Calculated properties

* W4SiSe7 in P-6m2, close pair: LDA (remark: doubtful: it includes the strain energy of another functional's geometry) interaction energy of the pair (negative for attraction) -0.619 eV
* MgZr3N in Cmcm, neutral N interstitial, 30-atom cell, from the pure elements: r2SCAN formation energy -3.02 eV
* Bi₂SSeCl₂ in No. 156, Y_Bi (next to 3 Cl and 3 Se), 1 of 8 replaced: optB88-vdW (remark: doubtful: it includes the strain energy of another functional's geometry) substitution energy -4.69 eV
* ordered PbS₀.₂Te₀.₈ in No. 12, Na_Pb (next to 6 Te), 1 of 15 replaced: PBEsol substitution energy -0.27 eV
* YCu₄Zn₂ intermetallic in No. 139, (101) facet, 3.9 Å thick film: r2SCAN density of states within about 0.2 eV of the Fermi level 0.550 states/eV per atom
* Pd₅Cu₅B₂ (palladium copper boride) in No. 216, Ga_B, 1 of 4 replaced: rMS-RPBEl (remark: doubtful: it includes the strain energy of another functional's geometry) substitution energy 0.07 eV
* In₂GaPAs₂ in No. 1: PBEsol theoretical gap between filled and empty levels 0.101 eV
* Li₄Rh₂AlGa intermetallic in No. 115: r2SCAN density of states within about 0.4 eV of the Fermi level 0.289 states/eV per atom, energy of mixing from Li2RhGa and Li2RhAl in the F-43m structure -1.350 meV/atom
* Ba2TiMnSe6 in P-3m1, (10-10) surface, 18.0 Å film: PBEsol (remark: not the ground state) surface energy 0.27 J/m²
* SrRuOsO6 in P312: r2SCANh (remark: doubtful: a missing or small moment may come from starting with too little spin, or none) theoretical widest gap near the Fermi level 0.487 eV, theoretical gap between filled and empty levels 0.487 eV, largest spin moment on one atom 0.006 μB
* Ca₂AgIn intermetallic in No. 225, Hg_Ag, 1 of 8 replaced: mBEEF density of states within about 0.4 eV of the Fermi level 0.582 states/eV per atom
* Y4CuZn2Ga in R-3m: PBEsol density of states within about 0.4 eV of the Fermi level 0.858 states/eV per atom
* Ta2Co3Si in P63/mmc: r2SCAN volume 12.5 Å³ per atom
* IrIn₂O₆ (iridium indium oxide) in No. 58, (100) facet, 10.0 Å thick film: HISS+SOC work function 7.39 eV
* Zr₆CoAs₂ (zirconium cobalt arsenide) in No. 157, Bᵢ⁰, 27-atom host supercell, chemical potentials taken from the elemental phases: r2SCAN+rVV10 formation energy -0.01 eV
* MgPbSSe in No. 187: MS2 hole mass (harmonic mean over directions) 0.345 m_e
* GaNbO₄ (gallium niobium oxide) in No. 13, (001) facet, 12.4 Å thick film: PBEsol ionization energy 6.88 eV
* Cr₃Ge (chromium germanide) in No. 223, Ga_Cr, 1 of 24 replaced: HSE06 substitution energy 0.45 eV
* Sc3Si5 in P31m, neutral H interstitial, 24-atom cell, Sc-rich: AM05 (remark: doubtful: it includes the strain energy of another functional's geometry) formation energy 0.17 eV
* Nb₁₄WZn intermetallic in No. 123, Vac_Nb⁰ (site 1 of 5), 32-atom host supercell, chemical potentials taken from the elemental phases: PBEsol formation energy 2.67 eV
* Zr3CAs in Cmcm: PET-OMAD-S (machine-learned potential) shear modulus (Hill average) 87.16 GPa, Young's modulus (Hill average) 217.2 GPa, Poisson's ratio (Hill average) 0.246, longitudinal speed of sound in a polycrystal 6.026 km/s, transverse speed of sound in a polycrystal 3.497 km/s, elastic Debye temperature 451.1 K
* TiRh₂ intermetallic in No. 65, (100) facet, 7.6 Å thick film: HSE06 density of states within about 0.2 eV of the Fermi level 0.442 states/eV per atom
* Ti₄RuAlN₂ (titanium ruthenium aluminum nitride) in No. 187, (112̄0) facet, 7.3 Å thick film: optPBE-vdW density of states within about 0.2 eV of the Fermi level 0.736 states/eV per atom
* Fe₂CoPt intermetallic in No. 119, (100) facet, 3.6 Å thick film: r2SCAN magnetic moment 2.20 μB per atom